When orthorhombic Cd₃S₂Se (Fdd2) is calculated with GGA-PBEsol, the calculated band gap is 0.8 eV.
When the (001) surface of TaNb11 (Immm) (9.8 Å film) is calculated with HSE, the calculated band gap is 0.0 eV.